DFT results

monoclinic HfO2 in P21/c, Y on Hf's site next to Zr on Hf's site, charge 0, spin 1/2, about C1 symmetry, nucleus: O with 1 Zr at 1.99 Å, 1 Hf at 2.10 Å and 1 Y at 2.16 Å, 2.9 Å from the atom with the most spin; r2SCAN on HSE06 geometries (remark: in a test radical the isotropic part was over 25% off the all-electron value); a_iso(¹⁷O) -6.91 MHz; anisotropic ¹⁷O hyperfine coupling constant b (A∥ = a + 2b) -6.35 MHz
monoclinic ZrO2, (V_O–Sc_Zr) defect complex, charge +2, spin 1/2, on the O site with 3 Zr at a mean 2.09 Å, about C1 symmetry, nucleus: O with 1 Sc at 2.17 Å and 2 Zr at 2.22 to 2.36 Å, with the most spin; HSE; a_iso(¹⁷O) -44.3 MHz; anisotropic ¹⁷O hyperfine coupling constant b (A∥ = a + 2b) -118 MHz; nuclear quadrupole coupling constant of ¹⁷O -13.4 MHz; electric field gradient asymmetry parameter 0.14; local spin population from Voronoi analysis 0.785 electrons; net s-electron spin within the atom's projector augmented-wave sphere 0.011 electrons
α-Al2O3 in R-3c, Hf on Al's site next to Hf on Al's site, charge +1, spin 1/2, about D3 symmetry, nucleus: O with 2 Al at 1.87 Å and 2 Hf at 2.15 Å, 2.15 Å from the atom with the most spin, mean of 3 alike; DD-PBE0 on HSE06 geometries; a_iso(¹⁷O) -10.7 MHz; anisotropic ¹⁷O hyperfine coupling constant b (A∥ = a + 2b) -5.37 MHz; nuclear quadrupole coupling constant of ¹⁷O -2.84 MHz; local spin population from Voronoi analysis 0.055 electrons